First-principles data

At the r²SCAN + SOC level, MgMn2Te4 (space group Fd-3m) shows a spin part of the magnetisation of 0.47 T.
According to r²SCAN + SOC, elpasolite K2NaCrF6 has a spin part of the magnetisation of 0.25 T.
According to r²SCAN + SOC, MnPtGeO6 (space group P-31c) has a spin part of the magnetisation of 0.40 T.
According to r²SCAN + SOC, Mn2TiGa (space group Fm-3m) has a spin part of the magnetisation of 0.97 T.
At the r²SCAN + SOC level, NbFe3 (space group Fm-3m) shows a spin part of the magnetisation of 1.31 T.
According to r²SCAN + SOC, MoFe14Si (space group Cmmm) has a spin part of the magnetisation of 2.11 T.
According to r²SCAN + SOC, MnPdAuIn (space group F-43m) has a spin part of the magnetisation of 0.75 T.
At the r²SCAN + SOC level, RbCrF6 (space group R-3) shows a spin part of the magnetisation of 0.10 T.
According to r²SCAN + SOC, BiTi4S8 (space group F-43m) has a spin part of the magnetisation of 0.12 T.
According to r²SCAN + SOC, K3CrF6 (space group Fm-3m) has a spin part of the magnetisation of 0.21 T.
At the r²SCAN + SOC level, Mn2TiSb (space group Fm-3m) shows a spin part of the magnetisation of 0.92 T.
According to r²SCAN + SOC, CrCoNiGa (space group F-43m) has a spin part of the magnetisation of 1.00 T.